DFT results

crystal & symmetry & case & functional & calculated E_gap at the surface [eV] \\
\hline
AgInSeS & Cc & (010) surface, ending in Ag over InSeS & r2SCAN+rVV10 & 0.61 \\